{"formula": "Nb₃RuTa₅", "sg": "Imm2", "xc": "PET-OMat-S (machine-learned potential)", "bulk modulus [GPa]": 197}
{"formula": "MgHgO2", "sg": "R-3m", "xc": "MACE-MPA-0+D3(BJ) (machine-learned potential)", "bulk modulus [GPa]": 96}
{"formula": "CdGeO₆Te", "sg": "P312", "xc": "MACE-MPA-0 (machine-learned potential)", "bulk modulus [GPa]": 116}
{"formula": "Al₂GeTe", "sg": "I4̄2d", "xc": "DFT (r2SCAN)", "bulk modulus [GPa]": 56}
{"formula": "Mg4ZrAg5", "sg": "P4/mmm", "xc": "SevenNet-l3i5 (machine-learned potential)", "bulk modulus [GPa]": 72}
{"formula": "YRhPO", "sg": "P4/nmm", "xc": "DFT-PBEsol", "bulk modulus [GPa]": 120}
{"formula": "AlC₃Nb₆Si₂", "sg": "Cmcm", "xc": "MACE-MPA-0 (machine-learned potential)", "bulk modulus [GPa]": 171}
{"formula": "K2Ni4Te3Se", "sg": "Amm2", "xc": "SevenNet-0 (machine-learned potential)", "bulk modulus [GPa]": 25}
{"formula": "Ir₂Se₅TeV", "sg": "Cm", "xc": "SevenNet-0 (machine-learned potential)", "bulk modulus [GPa]": 62}
{"formula": "Cd₂Li₂Ti", "sg": "P4/m", "xc": "SevenNet-0 (machine-learned potential)", "bulk modulus [GPa]": 36}
{"formula": "ordered In₀.₂₅Al₀.₇₅As₀.₂₅Sb₀.₇₅", "sg": "Cm", "xc": "PET-OMAD-S (machine-learned potential)", "bulk modulus [GPa]": 51}
{"formula": "Co₃Fe", "sg": "P3̄m1", "xc": "DFT-PBEsol", "bulk modulus [GPa]": 252}
{"formula": "Al₃Cu₃Ir₂", "sg": "P3m1", "xc": "SevenNet-0 (machine-learned potential)", "bulk modulus [GPa]": 115}
{"formula": "N₃RuTa₂", "sg": "P6̄2m", "xc": "PET-OMAD-S (machine-learned potential)", "bulk modulus [GPa]": 320}
{"formula": "CaGaPt", "sg": "P6̄m2", "xc": "DFT-PBEsol", "bulk modulus [GPa]": 73}
{"formula": "InMnScSe₃", "sg": "Cmcm", "xc": "PET-OMat-S (machine-learned potential)", "remark": "not the ground state", "bulk modulus [GPa]": 27}
{"formula": "La2Y2Zn3Ga", "sg": "R3m", "xc": "DFT (r2SCAN)", "bulk modulus [GPa]": 57}
{"formula": "In₂SSi", "sg": "P4̄m2", "xc": "DFT (LDA)", "bulk modulus [GPa]": 57}
{"formula": "ordered AuCu₂Mg₀.₅Zn₀.₅", "sg": "C222", "xc": "DFT-PBEsol", "bulk modulus [GPa]": 139}
{"formula": "KMgRbSnTe₄", "sg": "I222", "xc": "DFT-PBEsol", "bulk modulus [GPa]": 19}
{"formula": "zinc-blende InP", "sg": "F-43m", "xc": "MACE-MPA-0 (machine-learned potential)", "bulk modulus [GPa]": 69, "experimental value": "bulk modulus 71.1 GPa (zincblende, 300 K, derived from measured elastic constants, ultrasonic wave velocity)"}
{"formula": "Co4Fe4Pd3PtNi4", "sg": "C2/m", "xc": "PET-OMat-S (machine-learned potential)", "bulk modulus [GPa]": 168}
{"formula": "Ba₈InMg₂Sn", "sg": "I4/mmm", "xc": "PET-MAD-S 1.6 (machine-learned potential)", "bulk modulus [GPa]": 12}
{"formula": "GeO2", "sg": "C2/m", "xc": "rigid-ion Morse (force field)", "bulk modulus [GPa]": 222, "experimental value": "GeO2 (rutile type, P42/mnm): bulk modulus 250 GPa"}
{"formula": "Cu₃Fe₂Ni₃", "sg": "Cmmm", "xc": "EAM (force field)", "bulk modulus [GPa]": 131}
{"formula": "Ni5PdAgBi", "sg": "Amm2", "xc": "PET-OMat-S (machine-learned potential)", "bulk modulus [GPa]": 148}
{"formula": "GaNZr₂", "sg": "R3̄m", "xc": "PET-OMat-S (machine-learned potential)", "bulk modulus [GPa]": 133}
{"formula": "AuGaBrI3", "sg": "P1", "xc": "r2SCAN+D3(BJ)", "bulk modulus [GPa]": 10}
{"formula": "Hg4ZnSe4Te", "sg": "Imm2", "xc": "Stillinger-Weber (force field)", "bulk modulus [GPa]": 53}
{"formula": "Mo₈Ti", "sg": "C2/m", "xc": "DFT-PBEsol", "bulk modulus [GPa]": 261}
{"formula": "Ni₂PtSi₃", "sg": "R3m", "xc": "DFT-PBEsol", "bulk modulus [GPa]": 178}
{"formula": "Ru₄ScSn₆", "sg": "I4̄2m", "xc": "DFT-PBEsol", "bulk modulus [GPa]": 135}